[rev-vdW-DF2] a-SiO2 terminated by OH at an areal density of 4.1 nm⁻², band of the O-H stretch of OH bonded to Si (one mode per cell) at the reacting site before the step (O)2Hf(NEtMe)2* + H2O → (O)2Hf(NEtMe)(OH)* + HNEtMe (earlier: Hf(NEtMe)4 binds at O-H and loses NEtMe as HNEtMe, then the grafted group loses NEtMe as HNEtMe to another O-H), A_cell = 1.5 nm² (remark: one small patch, and a learned potential made the glass): average length of the stretching bonds = 0.972 Å
[r2SCAN+rVV10] a-InGaZnO4 terminated by OH at an areal density of 6.9 nm⁻², band of the Al-O stretch of OH bonded to Al and In (one mode per cell) at the reacting site before the step O-AlCl2* + H2O → O-AlCl(OH)* + HCl (earlier: AlCl3 monomer binds at O-H and loses Cl as HCl), A_cell = 1.2 nm² (remark: one small patch, and a learned potential made the glass): average length of the stretching bonds = 1.786 Å, longitudinal Cartesian force constant between the bonded atoms = 13.2 eV/Å²
[PBEsol] clean Ge(001)-(2×1) surface, band of the antisymmetric B-H stretch of BH2 bonded to two Ge (one mode per cell) at the reacting site after the step BH3(g) → BH2* + H* (at the two atoms of one dimer (bare Ge and bare Ge)), A_cell = 2.6 nm² (remark: other bonds also changed, which the equation doesn't show; the product may have lower forms): average length of the stretching bonds = 1.213 Å
[rev-vdW-DF2] bare Ir(111), band of the antisymmetric C-H stretch of CH3 bonded to Pt (6 modes per cell) at the reacting site after the step Pt(MeCp)Me3 → C9H15Pt* + H* (Pt(MeCp)Me3 dissociates at a C-H bond of the ring's methyl), 1.0 nm² cell (remark: the product may have lower forms): average length of the stretching bonds = 1.100 Å
[r2SCAN+rVV10] otherwise H-terminated Si0.75Ge0.25(001)-(2×1), band of the symmetric Si-H stretch of SiH3 bonded to Si (2 modes per cell) at the reacting site after the step Si2H6(g) → SiH3* + SiH3* (at the two atoms of one dimer (bare Si and bare Si)), A_cell = 2.4 nm² (remark: the product may have lower forms): average length of the stretching bonds = 1.486 Å, longitudinal Cartesian force constant between the bonded atoms = 16.5 eV/Å²
[r2SCAN+rVV10] dimerized Si(100) slab (2×1 reconstruction, one terminal H per dimer atom), band of the C-C stretch of CH bonded to two C (mixed with the bend of CH bonded to two C; 2 modes per cell) at the reacting site after the step Si-H* + Ir(acac)3 → Si-Ir(acac)2* + Hacac, A_cell = 1.2 nm² (remark: the product may have lower forms): average length of the stretching bonds = 1.401 Å, longitudinal Cartesian force constant between the bonded atoms = 28.0 eV/Å², portion of the band attributable to the stated motion = 47 %
[r2SCAN+rVV10] Mo(110) (clean), band of the antisymmetric C-H stretch of CH3 bonded to three Mo (one mode per cell) at the reacting site after the step Pt(MeCp)Me3 → Pt(MeCp)Me2* + Me*, A_cell = 1.1 nm² (remark: other bonds also changed, which the equation doesn't show; the product may have lower forms): average length of the stretching bonds = 1.127 Å, longitudinal Cartesian force constant between the bonded atoms = 22.3 eV/Å²
[PBEsol] AlN(10-10) with OH and H coadsorbed one per site on all first-layer Al and N atoms respectively, band of the O-H stretch of hydrogen-bonded OH bonded to Al and Hf (one mode per cell) at the reacting site after the step O-H* + HfCl4 → O-HfCl3* + HCl, A_cell = 0.9 nm² (remark: the product may have lower forms): average length of the stretching bonds = 1.000 Å
[PBEsol] Ru(0001) (clean), band of the symmetric Ru-F stretch of F bonded to three Ru (2 modes per cell) at the reacting site after the step WF5* → WF4* + F* (earlier: WF6 dissociates at its bond to F), A_cell = 1.0 nm² (remark: the product may have lower forms): average length of the stretching bonds = 2.231 Å
[HSE06-D3(BJ)] β-Si3N4(0001) surface terminated with 6.0 NH2 and 6.0 NH per nm², band of the C-C stretch of CH bonded to two C and Ru (the lower in wavenumber of 2 such; one mode per cell) at the reacting site after the step N-H* + RuCp2 → N-Ru(C5H5)* + CpH, A_cell = 1.5 nm² (remark: the product may have lower forms): average length of the stretching bonds = 1.427 Å
[PBEsol] hydroxyl-covered (0001) face of alpha-Al2O3 with 15.3 bridged OH groups/nm², band of the antisymmetric C-H stretch of CH2 bonded to two C (mixed with the symmetric C-H stretch of CH3 bonded to C; one mode per cell) at the reacting site after the step O-H* + Ru(EtCp)2 → O-Ru(EtCp)* + EtCpH, A_cell = 1.4 nm² (remark: the product may have lower forms): average length of the stretching bonds = 1.109 Å
[r2SCAN+rVV10] Al(111) (clean), band of the antisymmetric N-C stretch of CH3 bonded to N (mixed with the rock of CH3 bonded to N; the lower in wavenumber of 2 such; one mode per cell) at the reacting site before the step SiMe3* → SiMe2* + Me* (earlier: SiMe3(NMe2) dissociates at its bond to NMe2), A_cell = 1.1 nm²: average length of the stretching bonds = 1.474 Å, longitudinal Cartesian force constant between the bonded atoms = 17.3 eV/Å², portion of the band attributable to the stated motion = 50 %